Formula; System; Method; Remark; Minimum bond length from adsorbed-species hydrogen to surface silicon [Å]
atomic H adsorbed on Ni/Si-terminated NiSi(111) precovered with 6.9 Cl per nm²; 1.16 nm² cell; rev-vdW-DF2; the layer rearranges into a higher form than its reference, and a lower one may exist; 1.51